nickelblödite (Na₂Ni(SO₄)₂·4H₂O); r²SCAN+U shifted to the HSE06 gap; refractive index at 589 nm at 23° to the c axis: 1.54; n(589 nm) at 33° from the a axis: 1.55; refractive index at 589 nm for light polarized along b: 1.55 [expt.: refractive index = 1.513 (at 589 nm, least principal value)]
TlPbPrBr6 [P-31c]; r²SCAN+rVV10 shifted to the HSE06 gap; ordinary-ray index of refraction at a wavelength of 589 nm: 2.09; refractive index along the c axis at 589 nm: 2.04
orthorhombic MoCsSbO₆ [Ima2]; r²SCAN shifted to the HSE06 gap; n (E ∥ a, λ = 589 nm): 2.12; refractive index at 589 nm for light polarized along b: 2.19; refractive index along the c axis at 589 nm: 2.11
K2Pd(CO3)2 [C2/m]; r²SCAN shifted to the HSE06 gap; refractive index at 589 nm at 10° to the c axis: 1.63; n(589 nm) nearly ⊥ bc: 1.68; refractive index at 589 nm for light polarized along b: 1.87
triclinic LiBr₇ [P1̄]; r²SCAN+rVV10 shifted to the HSE06 gap; n (λ = 589 nm, E ⊥ ac): 1.68; refractive index at 589 nm at 48° to the c axis: 3.10; n(589 nm) at 37° from the a axis: 3.53
KCaBr3 [Cmcm]; r²SCAN+rVV10 shifted to the HSE06 gap; n (E ∥ a, λ = 589 nm): 1.78; refractive index at 589 nm for light polarized along b: 1.77; refractive index along the c axis at 589 nm: 1.77
monoclinic BiPb₂KCl₈ [P2/m]; r²SCAN shifted to the HSE06 gap + spin-orbit coupling; refractive index at 589 nm at 35° to the c axis: 2.09; refractive index at 589 nm for light polarized along b: 2.12; n(589 nm) at 35° from the a axis: 2.17
orthorhombic Cu₂SO₄ [Fddd]; r²SCAN+rVV10 shifted to the HSE06 gap; n (E ∥ a, λ = 589 nm): 2.01; refractive index at 589 nm for light polarized along b: 1.86; refractive index along the c axis at 589 nm: 1.95
tetragonal Bi₃Mg₄K [P4/mmm]; r²SCAN shifted to the HSE06 gap + spin-orbit coupling; ordinary-ray index of refraction at a wavelength of 589 nm: 3.93; refractive index along the c axis at 589 nm: 4.02
monoclinic LiGeTaO₅ [P2₁/c]; r²SCAN shifted to the HSE06 gap; index of refraction for 589 nm light polarized perpendicular to the bc-plane: 1.85; refractive index at 589 nm for light polarized along b: 1.89; refractive index along the c axis at 589 nm: 1.94
trigonal Pr₂O₂CN₂ [P3̄m1]; r²SCAN shifted to the HSE06 gap; ordinary-ray index of refraction at a wavelength of 589 nm: 1.90; refractive index along the c axis at 589 nm: 2.22
monoclinic C₆H₈O₂ [C2/m]; r²SCAN+rVV10 shifted to the HSE06 gap; refractive index n for 589 nm light polarised almost normal to the a–b plane: 1.62; refractive index at 589 nm for light polarized along b: 1.64; n(589 nm) at 3° from the a axis: 1.64
tetragonal SmSF [P4/nmm]; r²SCAN shifted to the HSE06 gap; ordinary-ray index of refraction at a wavelength of 589 nm: 2.50; refractive index along the c axis at 589 nm: 2.27
tetragonal MgBa₂S₂Br₂ [I4/mmm]; r²SCAN+rVV10 shifted to the HSE06 gap; ordinary-ray index of refraction at a wavelength of 589 nm: 2.08; refractive index along the c axis at 589 nm: 2.10
tetragonal Sc₂Sr₃O₅Te [P4/mmm]; r²SCAN shifted to the HSE06 gap; ordinary-ray index of refraction at a wavelength of 589 nm: 2.22; refractive index along the c axis at 589 nm: 2.24
monoclinic NpCu₂Ba₂S₅ [C2/m]; r²SCAN shifted to the HSE06 gap; n(589 nm) nearly ⊥ bc: 2.67; refractive index at 589 nm at 7° to the c axis: 3.20; refractive index at 589 nm for light polarized along b: 3.11
monoclinic UCaNa₂Se₄ [P2/m]; r²SCAN+rVV10 shifted to the HSE06 gap; refractive index at 589 nm at 34° to the c axis: 2.19; n(589 nm) at 15° from the a axis: 2.39; refractive index at 589 nm for light polarized along b: 2.42
rhombohedral TiPdNi₂O₆ [R3]; r²SCAN+U shifted to the HSE06 gap; ordinary-ray index of refraction at a wavelength of 589 nm: 3.10; refractive index along the c axis at 589 nm: 3.19
trigonal CrSeCl [P3m1]; r²SCAN+rVV10 shifted to the HSE06 gap; ordinary-ray index of refraction at a wavelength of 589 nm: 2.79; refractive index along the c axis at 589 nm: 2.43
K2BeSi4O10 [P21/c]; r²SCAN shifted to the HSE06 gap; refractive index at 589 nm at 3° to the c axis: 1.53; refractive index at 589 nm for light polarized along b: 1.53; n(589 nm) nearly ⊥ bc: 1.54
monoclinic Cr₅RbS₈ [C2/m]; r²SCAN shifted to the HSE06 gap; n(589 nm) at 17° from the a axis: 3.28; refractive index at 589 nm at 32° to the c axis: 3.32; refractive index at 589 nm for light polarized along b: 3.42
orthorhombic In₂CaO₄ [Pnma]; r²SCAN shifted to the HSE06 gap; n (E ∥ a, λ = 589 nm): 2.00; refractive index at 589 nm for light polarized along b: 2.03; refractive index along the c axis at 589 nm: 2.02
monoclinic HfSe₃O₉ [Cc]; r²SCAN shifted to the HSE06 gap; refractive index n for 589 nm light polarised almost normal to the a–b plane: 1.82; n(589 nm) at 4° from the a axis: 1.84; refractive index at 589 nm for light polarized along b: 1.86
rhombohedral Sr₂RbAtO₆ [R3̄]; r²SCAN shifted to the HSE06 gap; ordinary-ray index of refraction at a wavelength of 589 nm: 1.85; refractive index along the c axis at 589 nm: 1.88
Na2MgMoO4 [P2/m]; r²SCAN+U shifted to the HSE06 gap; n(589 nm) at 47° from the a axis: 1.79; refractive index at 589 nm at 29° to the c axis: 1.97; refractive index at 589 nm for light polarized along b: 2.02
Ca3Al3N5 [P-1]; r²SCAN shifted to the HSE06 gap; refractive index for 589 nm light polarised at an angle of 20° to the b-axis: 2.18; refractive index at 589 nm at 43° to the c axis: 2.21; n(589 nm) at 44° from the a axis: 2.22
triclinic LiNpO₆As [P1̄]; r²SCAN shifted to the HSE06 gap; n(589 nm) at 42° from the a axis: 1.77; refractive index for 589 nm light polarised at an angle of 27° to the b-axis: 1.79; refractive index at 589 nm at 48° to the c axis: 1.82
rhombohedral In₂NaSbO₆ [R3]; r²SCAN shifted to the HSE06 gap; ordinary-ray index of refraction at a wavelength of 589 nm: 1.95; refractive index along the c axis at 589 nm: 1.93
monoclinic Gd₂SCl₄ [C2/c]; r²SCAN shifted to the HSE06 gap; refractive index at 589 nm for light polarized along b: 2.02; n(589 nm) nearly ⊥ bc: 2.04; refractive index at 589 nm at 4° to the c axis: 2.08
CsRb2GeF7 [P4/mbm]; r²SCAN shifted to the HSE06 gap; ordinary-ray index of refraction at a wavelength of 589 nm: 1.46; refractive index along the c axis at 589 nm: 1.47
monoclinic C₅H₉NOS [P2₁/c]; r²SCAN+rVV10 shifted to the HSE06 gap; n(589 nm) nearly ⊥ bc: 1.59; refractive index at 589 nm for light polarized along b: 1.65; refractive index at 589 nm at 7° to the c axis: 1.82
hydroxylborite (Mg₃BO₆H₃); r²SCAN shifted to the HSE06 gap; ordinary-ray index of refraction at a wavelength of 589 nm: 1.61; refractive index along the c axis at 589 nm: 1.58